Compound & Symmetry & System & Method & Remark & Isotropic ¹⁷O hyperfine coupling a [MHz] & Axial ¹⁷O hyperfine coupling b (A∥ = a + 2b) [MHz] & Net spin on the atom (in its Voronoi cell) [electrons] & Net s spin on the atom (in its PAW sphere) [electrons] & Net p spin on the atom (in its PAW sphere) [electrons] \\
\hline
monoclinic HfO2 & P21/c & C on O's site next to Sc on Hf's site, charge +1, spin 1, on the O site with 3 Hf at a mean 2.08 Å, about C1 symmetry, nucleus: O with 4 Hf at 2.11 to 2.26 Å, 2.56 Å from the atom with the most spin & HSE06 & the ground state is unsure & -7.61 & -2.18 & 0.031 & 0.002 & 0.017 \\